DFT results

gaseous AlH(OMe) (name: hydrido(methoxo)aluminium) was studied in ωB97M-V//ωB97X-D3(BJ), where its proportion of Al 3p character in the vertically ionised molecular orbital equals 36 %, its proportion of Al 3s character in the vertically ionised molecular orbital equals 34 %, its proportion of H 1s character in the vertically ionised molecular orbital equals 14 %, its proportion of O 2p character in the vertically ionised molecular orbital equals 9 %, its hole-orbital weight outside the occupied free-atom shells (vertical ionization) equals 7 % and its RMS radius of the orbital vacated by vertical ionization equals 1.7 Å.

Within DFT-r2SCAN, a Si dangling bond (backed by three O) with added H near the interface of SiO2 on Si(001) (model 2) (depth in a-SiO2 = 2.6 Å, relative to interface 1) (remark: one site in one model; a lower structure may be missing; the same calculation in HSE06 missed its lab check) is found to have a binding energy (positive if bound) relative to interstitial H 5.3 Å into the amorphous SiO2 (Fermi level at the VBM of Si) of 3.13 eV, a binding energy (positive if bound) relative to interstitial H 5.3 Å into the amorphous SiO2 (Fermi level at mid-gap of Si) of 3.51 eV and a binding energy (positive if bound) relative to interstitial H 5.3 Å into the amorphous SiO2 (Fermi level at the CBM of Si) of 3.50 eV.

Within optB88-vdW on rev-vdW-DF2 geometries, an ordered monolayer of the thiol C2H6S (R-SH → RS* + ½ H2, R = ethyl) on bare (111)-oriented nickel surface (grafting density 4.81 molecules/nm², 1 per simulation cell) (remark: not checked against measurements; noisy by about 0.05 eV) is found to have a substrate workfunction (WF) before SAM deposition of 5.38 eV.

An Al_i center in paratellurite (tellurium dioxide) was studied in r2SCAN with HSE06 band edges (remark: a lower state may be missing), where its zero-phonon line (ZPL) for electron capture at q = +2 equals 2.13 eV, its relaxation energy for electron capture in charge state +2 equals 0.61 eV, its avg. phonon energy (e⁻ capture at q = +2) equals 62 meV, its lower bound on the HR factor for electron capture at charge +2 equals 9.9, its classical activation energy for non-radiative electron capture by a centre of charge +2 equals 0.94 eV and its full width at half maximum of the emission band at 300 K for electron capture at charge +2 equals 0.50 eV.

Within DFT-HSE06, a F_O-Li_Zn pair in zinc oxide (ground-state structure at each charge state q) (remark: not checked against measurements) is found to have a minimum principal component of the elastic dipole tensor for q = 0 (positive = expansive) of -0.1 eV, an intermediate principal elastic dipole component, charge 0 (sign convention: positive = expansive) of 0.3 eV and a maximum eigenvalue of the elastic dipole tensor Pij for q = 0 (positive = expansive) of 0.9 eV.

diffusion of the pair of substitutional Ge and a vacancy on Si sites along the Σ5 (001) twist grain boundary in diamond-cubic Si (charge state of the defect: 0) was studied in DFT-r2SCAN (remark: not checked against measurements; a lower path may exist), where its barrier height for diffusive migration along [-130] equals 2.42 eV.

Within r2SCAN+rVV10, one CH4 molecule in OSG (SiCOH) with one methyl group per three Si atoms (modeled as Si30C10O55H30) (bottleneck of one cell, centre to nearest atom in the undisturbed glass: 1.74 Å, closest contact: H–H 2.02 Å, transition state) (remark: the glass is a bond-switching model) is found to have a guest harm. vib. freq. (13th highest, glass fixed) of 130 1/cm and a guest harm. vib. freq. (14th highest, glass fixed) of 100 1/cm.

Within PBEsol on r2SCAN+rVV10 geometries, a substrate-free HfO2 film with a thickness of 6 cation layers, cut parallel to the (001) plane of the polar Pca21 crystal (polar axis along c, uptake of 4 H2O per face per 26 Å² cell, face polarity as cut) (remark: not checked against measurements; the film left that phase as it relaxed, and what it became depends on the search; some molecules are loosely bound and turn easily; sensitive to the arrangement of H) is found to have a vacuum level on the side the polarization points toward minus that on the opposite side of -0.63 eV.

the gas-phase dissociative electron attachment e⁻ + SiCpH → SiCp + H⁻ was studied in CCSD(T)//ωB97X-D3(BJ) (remark: not checked against measurements), where its thermodynamic threshold (T = 0 K) equals 2.40 eV.

Within HSE06+rVV10 on r2SCAN+rVV10 geometries, one Cd atom on free-standing monolayer h-BN with a single B vacancy whose 3 rim atoms are replaced by O (remark: not checked against measurements) is found to have a cross-layer diffusion barrier starting at the landing site of 4.71 eV.

Within PBEsol ΔSCF on r2SCAN+rVV10 geometries, a surface Al atom (bonded to 5 O, and to N of the adsorbate; 1.8 Å below the adsorbate-free surface's top heavy atom) beside intact adsorbed SiH3(NEt2) on amorphous Al2O3 surface at a coverage of 7.2 OH per nm² (0.90 nm⁻² coverage) (remark: its lab check passed, but had no case like this; one small patch, and a learned potential made the glass; the surface is metastable, as it has a lower form) is found to have a ΔEB(Al 2p3/2) relative to the substrate line of 0.64 eV.

Within LAK with a full core hole on r2SCAN geometries, an O atom (neighbours Ga at 1.93 Å (which has 4 O), Zn at 1.94 Å (3 O), Zn at 2.00 Å (4 O), Zn at 2.16 Å (4 O); 2.61 Å from the defect) at an O vacancy (charge +2; the missing O was bonded to 2 In and 2 Zn; nearest metals Zn at 2.3 Å, In at 2.5 Å, Zn at 2.6 Å, In at 3.1 Å and In at 3.3 Å) in non-crystalline In–Ga–Zn oxide with [In]:[Ga]:[Zn] = 4:2:3 (remark: such values missed their lab check; a learned potential made the glass) is found to have an O K-edge XAS onset shift vs. the same atom in the defect-free structure of -0.29 eV and a defect-induced shift of the same atom's O K-edge absorption centroid of -0.16 eV.